crystal	space group	system	functional	remark	result	measured
CSe15O32	Cm, No. 8	-	HSE06+D3	-	calculated band gap with SOC 4.62 eV; ρ 4.16 g/cc; decomposition energy (negative if stable) 30 meV atom⁻¹	-
Cu3Nb2O8	P-1, No. 2	neutral v_{O} center, O-rich limit	r²SCAN	-	defect formation enthalpy ΔH_f 2.75 eV	-
NaGeN	P63mc	-	HSE06+D3	-	formation enthalpy -0.27 eV per atom	-
Cu2CdSiSe4	Pmn21, No. 31	-	r2SCAN+rVV10	-	mean atomic volume 22.1 Å³/atom	-
antiperovskite Sr3PbO	Pm-3m, No. 221	-	r2SCAN+rVV10	-	calculated E_g 0.00 eV	-
Ta5Co	C2/m	-	r²SCAN	the magnetic order is undecided	largest atomic magnetic moment 1.46 Bohr magnetons; magnetization 0.00 T; Fermi-level spin polarization magnitude 0.00 %; energy of the lowest non-ferromagnetic order relative to the ferromagnetic state -1 meV per magnetic atom	-
cubic KTaO3	-	-	G0W0 with spin-orbit coupling	-	calculated E_g 3.74 eV	band gap = 3.6 eV (perovskite)
La7Ti8MoSb8O48	P312	-	r2SCANh	-	ρ 5.61 g/cc; decomposition energy (negative if stable) 43 meV atom⁻¹	-
BaZn7O8	P3m1, No. 156	(11-20) facet	r²SCAN	-	surface energy σ 0.30 J m-2	-
InTaF6	Fm-3m, No. 225	-	r2SCAN+rVV10	-	mean atomic volume 25.1 Å³/atom	-
ordered CaHg0.5Zn0.5S2	I-42m, No. 121	(103) facet	r²SCAN	-	surface energy σ 0.45 J m-2	-
Ni2SbSe2	P63/mmc	-	r2SCAN+rVV10	-	formation enthalpy -0.32 eV per atom	-
NiCd15Sn16As24P8	P1, No. 1	-	r2SCAN+rVV10	-	formation enthalpy -0.16 eV per atom	-
SrYF5	C2/c	-	HSE	-	calculated smallest direct band-gap energy E_g,dir 9.49 eV; calculated band gap with SOC 9.48 eV	-
Li2Se2	P-1, No. 2	-	HSE	-	mean atomic volume 21.0 Å³/atom	-
LiSbF4	P21/c	-	r2SCAN+rVV10	-	calculated E_g 5.52 eV	-
Er2MgS4	Fd-3m, No. 227	-	r2SCAN+rVV10	-	formation enthalpy -2.21 eV per atom	-
Cd4BeTe5	I-4, No. 82	-	TASK	-	calculated E_g 2.34 eV	-
ordered Rh2W0.875Mo0.125O6	Fmmm, No. 69	-	r²SCAN	-	total magnetic moment per atom 0.00 μ_B/atom	-
Cs3InO3	P21/c, No. 14	-	r²SCAN	-	hydrogenic donor binding energy 69.9 meV; effective Bohr radius of a hydrogenic donor 9.8 Å; effective static dielectric constant seen by a point charge 11.2	-
wurtzite-stannite Cu2CdGeS4	Pmn21	start: HSE06	GW (G0W0 from HSE06)	-	calculated E_g 1.59 eV	band gap = 2.05 eV (orthorhombic)
ordered GaSb0.75As0.25	P-43m, No. 215	-	r2SCAN+rVV10	-	G 37 GPa; elastic modulus 92 GPa	-
Ga4Al2O9	P-3c1, No. 165	-	HSE	-	min[E_CB2(k) − E_CB1(k)] for k near the CBM (HSE06, up to 5 eV) 1.17 eV	-
AlSiCN	P3m1, No. 156	(01-13) facet	r²SCAN	may be polar	surface energy σ 3.05 J m-2	-